Computed values

We ran PET-MAD-S 1.6 (machine-learned potential) on trigonal TaWN in P3m1, trigonal (same cell size and shape as TaWC) (remark: without LO-TO splitting) and found that its highest optical phonon frequency at Γ is 512 cm⁻¹. We ran DFT (PBE) on trigonal TiCuAl in P3m1, trigonal (same cell size and shape as NiCuAl) and found that its mean density of states in a window of roughly ±0.2 eV centred on EF is 0.551 states/eV per atom and its average Fermi velocity is 2.433 10⁵ m/s.